Task: estimate the ωB97M-V//ωB97X-D3(BJ) result for the gas-phase dissociative ionization e⁻ + RuCpCl → RuCp + Cl⁺ + 2 e⁻ (remark: not checked against measurements).
Answer: 0 K thermochemical threshold energy 17.83 eV

Q: What does optB86b-vdW on r2SCAN geometries give for dissolved Cu in HfC [Fm-3m] (rich limits set by the pure elements or spontaneous vacancies, ignoring other compounds) (remark: the same calculation in r2SCAN missed its lab check)?
A: The equilibrium activation energy for diffusion by the C vacancy mechanism, relative to its most stable site (Hf-rich limit) is 3.31 eV and the equilibrium activation energy Q for diffusion via C vacancies in the C-rich limit, measured from its lowest-energy site is 4.73 eV.

Task: estimate the DD-PBE0 on r2SCAN geometries result for an extra Ru atom in hydrogenated amorphous silicon carbonitride (SiCN:H) with 39% H (charge +3, Fermi level at mid-gap, mean over cells' lowest sites) (remark: not checked against measurements; the glass is a bond-switching model; charge or spin leaves the guest in some cells; an electronic state is unsure; the glass settled further in some cells).
Answer: formation energy with μ_Ru set to the energy of an isolated Ru atom 1.94 eV

Task: estimate the optB88-vdW//rev-vdW-DF2 result for the reaction SiCl2N(C(CH3)(NCH3))(CH3)* → Me-amd* + SiCl2* on Ni/Si-terminated NiSi(010) (axes b < a < c) (Me-amd: N,N'-dimethylacetamidinate) (remark: not checked against measurements).
Answer: energy of reaction with all species adsorbed separately -0.56 eV

Task: estimate the RPBE ΔSCF on r2SCAN+rVV10 geometries result for an N atom (bonded to H and 2 C, and to W of the surface) of intact adsorbed imidazole on uncovered (110) face of tungsten (coverage 0.88 per nm²) (remark: not checked against measurements).
Answer: core-level N 1s binding-energy shift (relative to N bonded to H and 2 C in gaseous imidazole, after adding the adsorbate-free surface's work function) -2.12 eV

Task: estimate the HSE06 on r2SCAN geometries result for a Zn atom (bonded to 4 O; 3.96 Å from the defect) at an O vacancy holding two H (charge 0; as two H on metals; the missing O was bonded to 2 In and 1 Ga; nearest metals Ga at 1.7 Å, In at 2.0 Å, In at 2.4 Å, Ga at 3.3 Å and Zn at 3.8 Å) in underdense amorphous InGaZnO₄ of density 4.75 g/cm³ (remark: such values missed their lab check; a learned potential made the glass).
Answer: ⁶⁷Zn quadrupolar coupling constant C_Q -19.1 MHz

Task: estimate the HISS result for a C dangling bond back-bonded to three Si atoms near the SiO₂/4H-SiC(112̄0) interface (0.9 Å into the 4H-SiC from interface 2) (remark: one site in one model; the same calculation in HSE06 failed its lab check).
Answer: spacing of the (q/q−1) and (q+1/q) charge transition levels, U_eff = ε(q/q−1) − ε(q+1/q), at q = 0 2.43 eV

Task: estimate the rev-vdW-DF2//r2SCAN+rVV10 result for MoOF4 adsorbed on TiN(111) with a full monolayer of O at the next-layer N lattice sites and 1/3 ML H bonded to O (0.93 nm² cell) (remark: not checked against measurements; crowded by its periodic images; the adsorbed molecule is an ion).
Answer: molecular ΔE_ads (negative for binding) -1.37 eV